Calculated properties

- O diffusion along the Σ11 (113)[1-10] symmetric tilt grain boundary in fcc Ag: PBEsol (remark: the same calculation in r2SCAN missed its lab check) E_seg relative to the most stable bulk Ag site (negative = bound) -0.63 eV